Li3Fe4Ir8Si in Pm-3m was studied in r2SCAN, where its bulk modulus K equals 226 GPa.